NiAl (Pm-3m), free-standing 1.73 nm thick (111) film, 21 atomic layers, both faces Al-terminated, 300 K, current along [10-1], by projection on atomic spheres | DFT (r2SCAN) | share of the ballistic conductance (layer 1 from the top, Al) 1.3 % | share of the ballistic conductance (layer 2 from the top, Ni) 7.5 % | share of the ballistic conductance (layer 3 from the top, Al) 1.0 % | share of the ballistic conductance (layer 4 from the top, Ni) 9.3 % | share of the ballistic conductance (layer 5 from the top, Al) 0.7 % | share of the ballistic conductance (layer 6 from the top, Ni) 9.3 %
gas-phase ligand exchange MoH2Cp2 + SiH2Cl2 → MoHCp2Cl + SiH3Cl | PBE0-D3(BJ)//ωB97X-D3(BJ) (remark: not checked against measurements) | activation enthalpy at 298 K (from separated reactants, singlet path) 123.3 kJ/mol